| compound | space group | method | result |
|---|---|---|---|
| tetragonal NbSiSb | #129 | r2SCAN meta-GGA | compression modulus 142 GPa |
| monoclinic gadolinium zirconate (Gd2Zr2O7) | #14 | r2SCAN meta-GGA | calculated energy band gap 4.3 eV |
| K2Sc2HfSe6 | C2/m | r2SCAN+rVV10 | mean atoms-in-molecules (AIM) charge on K 0.81 e; mean atoms-in-molecules (AIM) charge on Sc 1.81 e; mean atoms-in-molecules (AIM) charge on Hf 2.14 e; mean atoms-in-molecules (AIM) charge on Se -1.23 e |
| tetragonal SnFe5Sc2B2 | #127 | r2SCAN meta-GGA | formation energy per atom -0.2 eV/atom |
| Na5AgBr6 | C2/m | HSE06 hybrid DFT | calculated min. direct gap 4.44 eV; calculated band gap including spin-orbit coupling 4.22 eV |
| CaAg3O4 | Pm-3n | r2SCAN meta-GGA | absorption cross section per unit volume of a small sphere in water from 400 to 700 nm 14 μm²/μm³; absorption cross section per unit volume of a small sphere in water from 700 to 1350 nm 28 μm²/μm³ |
| rhombohedral NpLa3K4S8 | #166 | r2SCAN+rVV10 | minimum Np–S interatomic distance 2.85 Å; minimum La–S interatomic distance 2.90 Å; minimum K–S interatomic distance 3.21 Å |
| hexagonal Ga3AgTi5 | #193 | r2SCAN meta-GGA | cell volume per atom 16 Å³/atom |
| monoclinic Pt5Ni5Co2 | #12 | r2SCAN meta-GGA | formation energy per atom -0.1 eV/atom |
| tetragonal Ni4Co3Mo | #139 | r2SCAN meta-GGA | magnetic moment at the Mo site 0.06 Bohr magnetons; magnetic moment at the Ni site 0.53 Bohr magnetons |
| PdZn15 | P-6m2 | r2SCAN meta-GGA | bare plasma frequency ωpl 6.86 eV; root-mean-square Fermi velocity 12.3 ×10⁵ m/s; λ × ρ0 13.4 ×10⁻¹⁶ Ω m²; minimum plasma frequency 6.82 eV; maximum plasma energy ħω_p 6.96 eV; product of bulk resistivity and mean free path (ρ0λ) along the optimal axis 13.2 ×10⁻¹⁶ Ω m² |
| TiNb2AlB8 | P6/mmm | r2SCAN meta-GGA | CIELAB lightness L* 77; CIE 1976 a* coordinate 4; b* coordinate in CIELAB colour space 3; colour coordinate C* (CIELAB) 5 |
| monoclinic V3Ti2C4 | #12 | r2SCAN meta-GGA | ⟨ε2^inter⟩ (800–2500 nm) 37 |
| K4HfTe4 | P42/nmc | r2SCAN+rVV10 | minimum Hf–Te interatomic distance 2.71 Å; minimum K–Te interatomic distance 3.52 Å |
| NbW2MoS8 | Pmm2 | r2SCAN+rVV10 | size of the Mo NMR quadrupolar coupling CQ 3.97 MHz; max. NQR freq. (Mo) 1.19 MHz |
| monoclinic NiAg2Na2Cl6 | #12 | r2SCAN+U+rVV10 | ΔE to next VB (same spin) 0.00 eV |
| hexagonal Ga7Pt12Ba2 | #174 | r2SCAN meta-GGA | density of states at the Fermi level 0.40 per eV per atom |
| monoclinic InBaRbP2 | #12 | r2SCAN+rVV10 | valence-band separation Ev1 − Ev2 0.06 eV |
| Ti5MnRh6 | P2/m | r2SCAN meta-GGA | mean atoms-in-molecules (AIM) charge on Ti 1.47 e; mean atoms-in-molecules (AIM) charge on Mn 0.67 e; mean atoms-in-molecules (AIM) charge on Rh -1.34 e |
| trigonal Ta7Ba8O24 | #156 | r2SCAN meta-GGA | minimum Ta–O interatomic distance 1.85 Å; minimum Ba–O interatomic distance 2.63 Å |
| triclinic VKHBP2O9 | #2 | r2SCAN+U | electron effective mass along the a axis 2.6 m_0 |
| trigonal Cd2SrK3Cl9 | #164 | r2SCAN+rVV10 | Bader volume averaged over K sites 24.2 Å3; Bader volume averaged over Sr sites 18.1 Å3; Bader volume averaged over Cd sites 15.2 Å3; Bader volume averaged over Cl sites 34.5 Å3 |
| LaTiSi3 | P63/mmc | r2SCAN meta-GGA | interband imaginary permittivity ε″ at 0.5 eV 33; interband imaginary permittivity ε″ at 0.75 eV 26; interband imaginary permittivity ε″ at 1 eV 39; interband imaginary permittivity ε″ at 1.25 eV 25; interband imaginary permittivity ε″ at 1.5 eV 19; interband imaginary permittivity ε″ at 2 eV 17 |
| hexagonal GaHf4C3 | #194 | r2SCAN meta-GGA | rigidity modulus 144 GPa; modulus of elasticity 343 GPa; Poisson coefficient 0.19; crystallographic density Dx 11.8 g/cm^3; bulk modulus under hydrostatic loading 183 GPa; universal anisotropy index A^U 0.04 |